Calculated properties

Calculations on the reaction RuH2(CO)(g) + e⁻ → RuH2⁻(g) + CO(g) with B2GP-PLYP-D3(BJ)//ωB97X-D3(BJ) (remark: not checked against measurements) yield a thermochemical reaction threshold ΔE(0 K) of 1.74 eV.

Calculations on the gas-phase dissociative electron attachment e⁻ + MgCl(OEt) → Mg(OEt) + Cl⁻ with ωB97M-V//ωB97X-D3(BJ) (remark: not checked against measurements) yield a thermochemical reaction threshold ΔE(0 K) of 1.29 eV.

Calculations on the HfCl(OH) + Cl⁺ + 2e⁻ channel in the electron ionization of gas-phase HfCl2(OH) with ωB97M-V//ωB97X-D3(BJ) (remark: not checked against measurements; the spin-orbit correction may lower a closed shell slightly too much) yield a thermochemical reaction threshold ΔE(0 K) of 18.03 eV.

Calculations on electron-attachment-induced dissociation of gaseous CaH into H⁻ and a neutral calcium atom with B2GP-PLYP-D3(BJ)//ωB97X-D3(BJ) (remark: not checked against measurements) yield a thermochemical reaction threshold ΔE(0 K) of 1.05 eV.

Calculations on the gas-phase dissociative ionization e⁻ + WCl5(NHMe2) → WCl5 + HNMe2⁺ + 2 e⁻ with B2GP-PLYP-D3(BJ)//ωB97X-D3(BJ) (remark: not checked against measurements) yield a thermochemical reaction threshold ΔE(0 K) of 9.62 eV.

Calculations on the gas-phase dissociative ionization e⁻ + (SiMe2OMe)2O → CH3Si(O)(CH3)OCH3⁺ (rearranged) + SiMe2(OMe) + 2 e⁻ (parent molecule: 1,3-dimethoxytetramethyldisiloxane) with ωB97M-V//ωB97X-D3(BJ) (remark: not checked against measurements) yield a thermochemical reaction threshold ΔE(0 K) of 12.08 eV.

Calculations on the gas-phase ion-pair formation e⁻ + AlHMe2 → AlMe2⁺ + H⁻ + e⁻ with r2SCAN-D4//ωB97X-D3(BJ) (remark: not checked against measurements) yield a thermochemical reaction threshold ΔE(0 K) of 9.03 eV.

Calculations on the gas-phase dissociative electron attachment e⁻ + MeCpH → MeCp + H⁻ (parent molecule: 1-methylcyclopentadiene) with B2GP-PLYP-D3(BJ)//ωB97X-D3(BJ) (remark: not checked against measurements) yield a thermochemical reaction threshold ΔE(0 K) of 2.84 eV.

With CCSD(T)//ωB97X-D3(BJ), we obtain for the gas-phase dissociative ionization e⁻ + ZnH(NMe2) → ZnH + NMe2⁺ + 2 e⁻ (remark: not checked against measurements; a ground state's spin is unsure; the ion is taken intact, though it has a lower isomer) a thermochemical reaction threshold ΔE(0 K) of 12.15 eV.

With r2SCAN-D4//ωB97X-D3(BJ), we obtain for the reaction MoI2(g) + e⁻ → MoI(g) + I⁻(g) (remark: not checked against measurements) a thermochemical reaction threshold ΔE(0 K) of -0.38 eV.

Calculations on the gas-phase dissociative ionization e⁻ + AlH3(py) → AlH3⁺ + pyridine + 2 e⁻ (py: pyridine) with CCSD(T)//ωB97X-D3(BJ) (remark: not checked against measurements) yield a thermochemical reaction threshold ΔE(0 K) of 11.74 eV.

Calculations on the gas-phase ion-pair formation e⁻ + Hhfac → CF3C(OH)CHCO⁺ + CF3⁻ + e⁻ (parent molecule: hexafluoroacetylacetone (enol)) with B2GP-PLYP-D3(BJ)//ωB97X-D3(BJ) (remark: not checked against measurements) yield a thermochemical reaction threshold ΔE(0 K) of 8.85 eV.

Calculations on the gas-phase dissociative ionization e⁻ + Co(allyl)(CO) → Co(CO) + allyl⁺ + 2 e⁻ with PBE0-D3(BJ)//ωB97X-D3(BJ) (remark: not checked against measurements) yield a thermochemical reaction threshold ΔE(0 K) of 10.87 eV.

Calculations on the gas-phase dissociative ionization e⁻ + TaFCl2 → TaCl2⁺ + F + 2 e⁻ with r2SCAN-D4//ωB97X-D3(BJ) (remark: not checked against measurements; a ground state's spin is unsure) yield a thermochemical reaction threshold ΔE(0 K) of 14.18 eV.

With PBE0-D3(BJ)//ωB97X-D3(BJ), we obtain for the gas-phase dissociative electron attachment e⁻ + SiMe2I → SiMeI⁻ + CH3 (remark: not checked against measurements) a thermochemical reaction threshold ΔE(0 K) of 1.26 eV.

Calculations on the gas-phase dissociative electron attachment e⁻ + Nb(OEt) → Nb⁻ + OEt with ωB97M-V//ωB97X-D3(BJ) (remark: not checked against measurements; an atom's spin-orbit lowering may be too small; a structure keeps a stray imaginary mode) yield a thermochemical reaction threshold ΔE(0 K) of 3.41 eV.

Calculations on the gas-phase dissociative ionization e⁻ + SnMe3(acac) → SnMe2(acac) + CH3⁺ + 2 e⁻ (acac: acetylacetonato) with r2SCAN-D4//ωB97X-D3(BJ) (remark: not checked against measurements) yield a thermochemical reaction threshold ΔE(0 K) of 12.66 eV.

Calculations on the gas-phase dissociative ionization e⁻ + GaMe3(AsH3) → GaMe3 + AsH3⁺ + 2 e⁻ with r2SCAN-D4//ωB97X-D3(BJ) (remark: not checked against measurements) yield a thermochemical reaction threshold ΔE(0 K) of 9.97 eV.

Calculations on the gas-phase dissociative ionization e⁻ + MgCl(NMe2) → MgCl⁺ + NMe2 + 2 e⁻ with CCSD(T)//ωB97X-D3(BJ) (remark: not checked against measurements) yield a thermochemical reaction threshold ΔE(0 K) of 10.64 eV.

With PBE0-D3(BJ)//ωB97X-D3(BJ), we obtain for the gas-phase dissociative ionization e⁻ + BMe(NEtMe) → B(NEtMe) + CH3⁺ + 2 e⁻ (remark: not checked against measurements) a thermochemical reaction threshold ΔE(0 K) of 13.14 eV.

With PBE0-D3(BJ)//ωB97X-D3(BJ), we obtain for the gas-phase ion-pair formation e⁻ + Nb(NtBu)Br2 → Nb(NtBu)Br⁺ + Br⁻ + e⁻ (remark: not checked against measurements) a thermochemical reaction threshold ΔE(0 K) of 7.76 eV.

With B2GP-PLYP-D3(BJ)//ωB97X-D3(BJ), we obtain for fragmentation of a free RuO molecule into Ru⁺ + O⁻ by inelastic electron scattering (remark: not checked against measurements; includes a large, rough spin-orbit shift; an atom's spin-orbit lowering may be too small) a thermochemical reaction threshold ΔE(0 K) of 10.73 eV.

Calculations on the gas-phase dissociative ionization e⁻ + GaMe2(OCH2CF3) → GaMe(OCH2CF3)⁺ + CH3 + 2 e⁻ with r2SCAN-D4//ωB97X-D3(BJ) (remark: not checked against measurements) yield a thermochemical reaction threshold ΔE(0 K) of 9.54 eV.

With r2SCAN-D4//ωB97X-D3(BJ), we obtain for the reaction WCl3Br(g) + e⁻ → WCl2Br⁺(g) + Cl⁻(g) + e⁻ (remark: not checked against measurements; a ground state's spin is unsure) a thermochemical reaction threshold ΔE(0 K) of 8.44 eV.